Simulation summary

r2SCAN run on Al4Nb2Zr (I4/mmm) finished: ε_2 at 3 eV excluding the intraband (Drude) term = 14, ε_2 at 5 eV excluding the intraband (Drude) term = 11
r2SCAN run on Zn2Ru2YB (P4/mmm) finished: ε_2 at 3 eV excluding the intraband (Drude) term = 12, ε_2 at 5 eV excluding the intraband (Drude) term = 5.3
r²SCAN+rVV10 run on Bi4Ca2Ba3 (C2/m) finished: ε_2 at 3 eV excluding the intraband (Drude) term = 12, ε_2 at 5 eV excluding the intraband (Drude) term = 6.1
r2SCAN run on Sc3TiCo4 (P4/mmm) finished: ε_2 at 3 eV excluding the intraband (Drude) term = 19, ε_2 at 5 eV excluding the intraband (Drude) term = 9.6
r2SCAN run on Nb5Ti (Cmmm) finished: ε_2 at 0.5 eV excluding the intraband (Drude) term = 116, ε_2 at 0.75 eV excluding the intraband (Drude) term = 51, ε_2 at 1 eV excluding the intraband (Drude) term = 26, ε_2 at 1.25 eV excluding the intraband (Drude) term = 20, ε_2 at 1.5 eV excluding the intraband (Drude) term = 17, ε_2 at 2 eV excluding the intraband (Drude) term = 15
r2SCAN run on Au3BaSi2 (C2/m) finished: ε_2 at 3 eV excluding the intraband (Drude) term = 12, ε_2 at 5 eV excluding the intraband (Drude) term = 6.2
r2SCAN run on Pt2Ag4Au5 (C2/m) finished: ε_2 at 3 eV excluding the intraband (Drude) term = 8.4, ε_2 at 5 eV excluding the intraband (Drude) term = 5.0
r2SCAN run on Au2PtLa5 (Pbam) finished: ε_2 at 0.5 eV excluding the intraband (Drude) term = 108, ε_2 at 0.75 eV excluding the intraband (Drude) term = 64, ε_2 at 1 eV excluding the intraband (Drude) term = 43, ε_2 at 1.25 eV excluding the intraband (Drude) term = 31, ε_2 at 1.5 eV excluding the intraband (Drude) term = 26, ε_2 at 2 eV excluding the intraband (Drude) term = 15
r2SCAN run on Ga2Nb5Sb (I4/mcm) finished: ε_2 at 0.5 eV excluding the intraband (Drude) term = 73, ε_2 at 0.75 eV excluding the intraband (Drude) term = 50, ε_2 at 1 eV excluding the intraband (Drude) term = 37, ε_2 at 1.25 eV excluding the intraband (Drude) term = 31, ε_2 at 1.5 eV excluding the intraband (Drude) term = 24, ε_2 at 2 eV excluding the intraband (Drude) term = 20
r2SCAN run on AuYLaSi3 (Fmmm) finished: ε_2 at 0.5 eV excluding the intraband (Drude) term = 42, ε_2 at 0.75 eV excluding the intraband (Drude) term = 28, ε_2 at 1 eV excluding the intraband (Drude) term = 23, ε_2 at 1.25 eV excluding the intraband (Drude) term = 19, ε_2 at 1.5 eV excluding the intraband (Drude) term = 18, ε_2 at 2 eV excluding the intraband (Drude) term = 20
r2SCAN run on Ga3PdBa2 (Fmmm) finished: ε_2 at 3 eV excluding the intraband (Drude) term = 6.2, ε_2 at 5 eV excluding the intraband (Drude) term = 5.0
r2SCAN run on antiperovskite PbSc3B finished: ε_2 at 3 eV excluding the intraband (Drude) term = 15, ε_2 at 5 eV excluding the intraband (Drude) term = 5.9